Calculations on the C3 Nb2 Ti1(010) surface (space group C2/m, #12) (14.0 Å slab) with DFT (r2SCAN) yield a nearest-neighbor distance averaged over all atoms of 2.151 angstrom, a slab thickness d between the centres of the outermost atoms of 12.49 angstrom and a minimum interatomic distance of 2.034 angstrom. Calculations on the (001) surface of Ni4S (space group P-421c) (10.0 Å film) with DFT (r2SCAN) yield a nearest-neighbor distance averaged over all atoms of 2.152 angstrom, a slab thickness d between the centres of the outermost atoms of 8.776 angstrom and a minimum interatomic distance of 2.115 angstrom. Calculations on the C1 Si1(010) surface (space group Amm2, #38) (6.3 Å slab) with DFT (r2SCAN) yield a nearest-neighbor distance averaged over all atoms of 1.773 angstrom, a slab thickness d between the centres of the outermost atoms of 5.691 angstrom and a minimum interatomic distance of 1.544 angstrom. With DFT (r2SCAN), we obtain for the ordered InP0.2As0.6Sb0.2(100) surface (space group Imm2, #44) (8.7 Å slab) a nearest-neighbor distance averaged over all atoms of 2.624 angstrom, a slab thickness d between the centres of the outermost atoms of 7.313 angstrom and a minimum interatomic distance of 2.528 angstrom. With DFT (r2SCAN), we obtain for the Au1 Ca3 Pt2(100) surface (space group Cmmm, #65) (9.8 Å slab) a nearest-neighbor distance averaged over all atoms of 2.946 angstrom, a slab thickness d between the centres of the outermost atoms of 7.760 angstrom and a minimum interatomic distance of 2.894 angstrom. With DFT (r2SCAN), we obtain for the (110) surface of Ba4AuAg2 (space group C2/m) (13.8 Å film) a nearest-neighbor distance averaged over all atoms of 3.144 angstrom, a slab thickness d between the centres of the outermost atoms of 12.88 angstrom and a minimum interatomic distance of 2.852 angstrom. With DFT (r2SCAN), we obtain for the (0001) surface of Ta5W2 (space group R-3m) (19.5 Å film) a nearest-neighbor distance averaged over all atoms of 2.718 angstrom, a slab thickness d between the centres of the outermost atoms of 18.21 angstrom and a minimum interatomic distance of 2.603 angstrom. With DFT-PBEsol, we obtain for the In1 Np2 Rh2(100) surface (space group P4/mbm, #127) (11.2 Å slab) a nearest-neighbor distance averaged over all atoms of 2.732 angstrom, a slab thickness d between the centres of the outermost atoms of 9.626 angstrom and a minimum interatomic distance of 2.696 angstrom. Calculations on the Ba2 Nb1 O6 Tb1(100) surface (space group I4/m, #87) (5.9 Å slab) with DFT-PBEsol yield a nearest-neighbor distance averaged over all atoms of 2.069 angstrom, a slab thickness d between the centres of the outermost atoms of 4.956 angstrom and a minimum interatomic distance of 1.827 angstrom. With DFT (r2SCAN), we obtain for the In1 Sn1 Y1(11-20) surface (space group P3m1, #156) (6.9 Å slab) a nearest-neighbor distance averaged over all atoms of 3.009 angstrom, a slab thickness d between the centres of the outermost atoms of 5.546 angstrom and a minimum interatomic distance of 2.801 angstrom. With hybrid DFT (HSE06), we obtain for the Ag2 Ge1 Mg1 S4(100) surface (space group I-4, #82) (8.5 Å slab) a nearest-neighbor distance averaged over all atoms of 2.287 angstrom, a slab thickness d between the centres of the outermost atoms of 8.911 angstrom and a minimum interatomic distance of 2.144 angstrom. Calculations on the (010) surface of Pt5PdGe2Si (space group Amm2) (17.1 Å film) with DFT (r2SCAN) yield a nearest-neighbor distance averaged over all atoms of 2.467 angstrom, a slab thickness d between the centres of the outermost atoms of 15.47 angstrom and a minimum interatomic distance of 2.391 angstrom. With DFT (r2SCAN), we obtain for the L21 VNi2Ga(110) surface (6.1 Å slab) a nearest-neighbor distance averaged over all atoms of 2.421 angstrom, a slab thickness d between the centres of the outermost atoms of 4.175 angstrom and a minimum interatomic distance of 2.383 angstrom. With DFT (r2SCAN), we obtain for the (110) surface of Fe4ZnGa (space group C2/m) (7.0 Å film) a nearest-neighbor distance averaged over all atoms of 2.479 angstrom, a slab thickness d between the centres of the outermost atoms of 5.713 angstrom and a minimum interatomic distance of 2.453 angstrom. With hybrid DFT (HSE06), we obtain for the ordered Cd0.5Zn0.5Se(100) surface (space group Pmn2_1, #31) (6.2 Å slab) a nearest-neighbor distance averaged over all atoms of 2.464 angstrom, a slab thickness d between the centres of the outermost atoms of 4.603 angstrom and a minimum interatomic distance of 2.384 angstrom. Calculations on the (100) surface of Ir2NiO6 (space group P42/mnm) (4.4 Å film) with DFT (r2SCAN) yield a nearest-neighbor distance averaged over all atoms of 1.888 angstrom, a slab thickness d between the centres of the outermost atoms of 4.071 angstrom and a minimum interatomic distance of 1.864 angstrom.